Compound, Space group, Method, Remark, Result
Pnma LaCrO3(100) on F-43m AlAs(110), -, r2SCAN+rVV10 with HSE06 band edges, -, valence band offset ΔE_v (positive if lower in the substrate) -2.40 eV; conduction band offset ΔE_c (positive if lower in the substrate) 0.0249 eV
ZrSe2/GaSe heterobilayer, -, r2SCAN+rVV10 with HSE06 band edges, this method failed a lab check: barrier for holes, valence band offset ΔE_v (positive if lower in the top layer) -0.397 eV
CH/HfS3 heterobilayer, -, HSE06 with r2SCAN's spin-orbit shift, "unreliable, as it has next to no gap", calculated energy gap of the bottom layer 1.94 eV; calculated energy gap of the top layer 4.32 eV
interface of InP with Hg0.375Zn0.625S0.0625Se0.9375 (substrate: InP(110)), -, HSE06+SOC, this method failed a lab check: barrier for electrons, conduction band offset ΔE_c (positive if lower in the first layer) -0.423 eV
Fm-3m VN(100) on I41/a BaWO4(001), -, r2SCAN+rVV10, this method failed a lab check: work of separation, work of separation per unit area 0.647 J/m²
Fe3Ge(311) surface, Fm-3m, r2SCAN meta-GGA, -, electron work function 4.37 eV
TiFe6Ge6(0001) surface, P6/mmm, r2SCAN meta-GGA, -, surface energy per unit area 1.28 J/m²
tetragonal CuGaS2(110) covered by cubic LiAlGe(110), -, r2SCAN+rVV10 with HSE06 band edges, -, valence band offset ΔE_v (positive if lower in the substrate) 1.05 eV; conduction band offset ΔE_c (positive if lower in the substrate) -0.806 eV